## BHF/Mo(111) adsorption system
rev-vdW-DF2 results
shortest B-Mo distance (adsorbate B, surface Mo): 2.28 angstrom
shortest H-Mo distance (adsorbate H, surface Mo): 1.87 angstrom
shortest F-Mo distance (adsorbate F, surface Mo): 2.43 angstrom
d(B–H) in the adsorbate: 1.32 angstrom
d(B–F) in the adsorbate: 1.44 angstrom